{"formula": "clean Cu(110)", "case": "ordered monolayer of the phosphonic acid C8H19O3P (R-PO(OH)2 → RPO3H* + ½ H2, R = octyl), Γ = 4.46 molecules nm⁻², 2/cell", "xc": "r2SCAN+rVV10 on rev-vdW-DF2 geometries", "remark": "not checked against measurements", "work function of the uncoated surface [eV]": 4.55}
{"formula": "clean Al(111)", "case": "ordered monolayer of the carboxylic acid C12H24O3 (R-COOH → RCOO* + ½ H2, R = 11-hydroxyundecyl), Γ = 3.63 molecules nm⁻², 1/cell", "xc": "BEEF-vdW on rev-vdW-DF2 geometries", "remark": "not checked against measurements", "work function of the uncoated surface [eV]": 4.28}